Calculated properties

With r2SCAN, we obtain for neutral antisite P on the S sublattice (next to 2 Cu and 2 Pt) in PtCuPS2 [Cmc21] (pure-element reservoirs, 30-atom supercell) a formation enthalpy of 0.99 eV.
Calculations on a neutral Si vacancy in BaCaGa2Si2 [P63/mmc] (36-atom cell, from the pure elements) with r2SCAN yield a formation enthalpy of 1.71 eV.
Calculations on a neutral Mg monovacancy (site 1 of 3) in Mg-In compound Mg9In4 [I4/m] (supercell of 39 atoms, under magnesium-rich conditions) with r²SCAN+SOC (remark: doubtful: it includes the strain energy of another functional's geometry) yield a formation enthalpy of 0.68 eV.
With PET-OMat-S (machine-learned potential), we obtain for a neutral native Ga interstitial in Y6GaAs2Se3 [C2/m] (pure-element reservoirs, 36-atom supercell) a formation enthalpy of 1.71 eV.
With LDA, we obtain for a neutral P monovacancy (site 1 of 2) in Ga3PAsSb [P1] (pure-element reservoirs, 24-atom supercell) (remark: doubtful: it includes the strain energy of another functional's geometry) a formation enthalpy of 3.11 eV.
With MACE-MPA-0 (machine-learned potential), we obtain for a neutral S vacancy (4-fold site) in CsPS3 [Immm] (40-atom cell, from the pure elements) a formation enthalpy of 0.84 eV.
With HSE06, we obtain for a neutral O monovacancy (site 5 of 5) in Ca2NiTe4O10Cl2 [P-1] (pure-element reservoirs, 38-atom supercell) a formation enthalpy of 3.26 eV.
With HSE06, we obtain for a neutral Cu monovacancy (site 3 of 3) in Sc-Cu-Zn compound Sc3Cu2Zn [P-3m1] (pure-element reservoirs, 36-atom supercell) (remark: doubtful: it includes the strain energy of another functional's geometry) a formation enthalpy of 1.41 eV.